Task: estimate the harmonic transition-state theory on r²SCAN+rVV10//rev-vdW-DF2 result for the rearrangement of adsorbed Ta(NH2)Cl3 to adsorbed Ta(HCl)(NH)Cl2 on the N-terminated (10-11) surface of ε-TaN (remark: the same calculation in rev-vdW-DF2 missed its lab check on barriers).
Answer: log10 of the forward rate constant in s⁻¹ at 200 °C -5.3, log10 of the forward rate constant in s⁻¹ at 300 °C -2.0, log10 of the forward rate constant in s⁻¹ at 400 °C 0.3 and log10(k_−1/s⁻¹), reverse step, T = 300 °C 6.7

Q: What does r²SCAN-D4//ωB97X-D3(BJ) give for the gas-phase silylation reaction SiHCl3 + SiH2Cl2 → SiHCl2SiHCl2 + HCl (remark: not checked against measurements)?
A: The enthalpy of activation at 298 K (singlet pathway, from separated reactants) is 236.1 kJ/mol.

Q: What does HSE06//r²SCAN+rVV10 give for initially bare GaN(10-10), after replacing 4.1 N per nm² by 3 Cl each (0.99 nm² cell) (remark: a rebuilt layer, which a real surface needn't reach)?
A: The valence band edge of the top half of the slab, referenced to the vacuum level is -7.74 eV and the local LUMO energy in the slab's upper half (vacuum level as zero) is -4.12 eV.

Q: What does RPBE//r²SCAN+rVV10 give for H-covered Ni(111) at a coverage of 19.2 H atoms/nm², starting from the clean surface (0.62 nm² cell) (remark: its electronic state is in doubt; r2SCAN+rVV10 missed its lab check on level shifts)?
A: The φ is 4.88 eV and the Φ(modified) − Φ(unmodified) is -0.04 eV.

Q: What does r²SCAN+rVV10//rev-vdW-DF2 give for the decomposition of surface-bound CH4 to surface-bound CH3 and H on Rh(111) with 4.0 coadsorbed CHC per nm² (1.01 nm² cell) (remark: not checked against measurements; the surface itself rearranges; the layer rearranges into a lower form than its reference; the slab's lower magnetic state isn't used)?
A: The reaction energy at infinite separation of the adsorbed species is 0.08 eV.

Q: What does PBEsol ΔSCF on r²SCAN+rVV10 geometries give for a surface O atom (bonded to Ga, and to Si of the adsorbate; 1.0 Å below the adsorbate-free surface's top heavy atom) beside reacted SiCl4 (split into Cl3Si (on O) and Cl (on Ga)) on amorphous InGaZnO4 with 6.9 OH per nm² (coverage 0.86 per nm²) (remark: its lab check passed, but had no case like this; one small patch, and a learned potential made the glass; the surface is metastable, as it has a lower form; other products may be lower)?
A: The binding energy E_b of the oxygen 1s level with respect to the vacuum level of the surface without adsorbates (calibrated to one measured line) is 536.27 eV and the ΔE_B(O 1s) relative to the substrate line is 1.62 eV.

Task: estimate the rev-vdW-DF2//r²SCAN+rVV10 result for the reaction O-Zr(NMe2)3* + H2O → O-Zr(NMe2)2(OH)* + HNMe2 (co-reactant's ligand exchange; following O-H* + Zr(NMe2)4 → O-Zr(NMe2)3* + HNMe2; the grafted Zr is bonded to one O and one OH of the surface) on hydroxylated α-cristobalite SiO2(101) with 4.9 single silanols per nm² (1.63 nm² cell) (remark: not checked against measurements; includes a rearrangement after desorption; other bonds change too; the starting surface has a lower form).
Answer: product desorption energy 0.04 eV

Task: estimate the scalar-relativistic r²SCAN result for a two-atom system of uncharged N and Sn in free space (lowest electronic state found).
Answer: HOMO eigenvalue at an interatomic distance of 1.6 Å -6.69 eV and HOMO eigenvalue at an interatomic distance of 1.8 Å -6.10 eV

Q: What does transition-state theory on rev-vdW-DF2//r²SCAN+rVV10 give for the reaction Mo(cht)(CO)3 → Mo(cht)(CO)3* (between the inhibitors; Mo(cht)(CO)3 = tricarbonyl(cycloheptatriene)molybdenum) at a full inhibitor layer of bis(dimethylamino)dimethylsilane (bound by SiMe2(NMe2)2 → SiC6H17N2* + ½ H2; 2.0 per nm²) on clean (110) surface of molybdenum (1.54 nm² cell, gas at 10 Pa) (remark: not checked against measurements; from a constrained structure, not a true saddle; the inhibitors move aside, over an unknown barrier; the top may be a constrained point on the way into the layer; with estimated vibrations)?
A: The log10[k(250 °C)/s⁻¹] for the adsorbed precursor state reacting is 0.6.

Q: What does r²SCAN with HSE06 band edges give for As on O's site in HfO2 (space group Pca21) (on the 4a site with 3 Hf + 1 O neighbours at a mean 2.21 Å) (remark: a charge may not be stable; such peaks were too low in GaN; this method missed its lab check on levels)?
A: The luminescence band maximum for radiative capture of a hole by the defect with charge -1 is 2.25 eV.

Q: What does CCSD(T)//ωB97X-D3(BJ) give for the electron-induced heterolytic cleavage WH3 → WH2⁺ + H⁻ with isomerization of the cation in the gas phase (remark: not checked against measurements)?
A: The thermochemical threshold E_th(0 K) is 10.34 eV.

Task: estimate the harmonic transition-state theory on optB88-vdW//rev-vdW-DF2 result for the reaction Co(CH3CH(CH2)NC(CH3)NCH(CH3)CH3)(iPr-amd)* → Co(iPr-amd)* + CH3CH(CH2)NC(CH3)NCH(CH3)CH3* on Co(0001) (iPr-amd: N,N'-diisopropylacetamidinate) (remark: the same calculation in rev-vdW-DF2 missed its lab check on barriers; the barrier may be far too high, as the path may not begin at the reactant's lowest pose; no saddle was found on the path).
Answer: log10 of the forward rate constant in s⁻¹ at 200 °C 1.6, log10 of the forward rate constant in s⁻¹ at 300 °C 3.8, log10 of the forward rate constant in s⁻¹ at 400 °C 5.4 and log10(k_rev/s⁻¹) at 300 °C, per site at unit coverages 2.2